With DFT (r2SCAN), we obtain for a Ru substitutional in α-titanium (remark: the same calculation in PBEsol missed its lab check) a lowest principal value of the force dipole tensor (positive when it dilates the crystal) of -8.0 eV, an intermediate eigenvalue of the elastic dipole tensor (positive for lattice expansion) of -4.7 eV and a highest principal component of the elastic dipole tensor, P_max (positive for expansion of the host) of 2.3 eV.
With hybrid DFT (HSE06), we obtain for a pair made of a C substitutional and the N interstitial in diamond cubic silicon (charge 0, spin 1/2, about C1 symmetry, nucleus: Si with 4 Si at 2.36 to 2.44 Å, 5.74 Å from the atom with the most spin) (remark: the isotropic part lacks core polarization) a ²⁹Si Fermi contact term of -65.5 MHz and a ²⁹Si anisotropic hyperfine parameter b (with A∥ = a + 2b) of -4.99 MHz.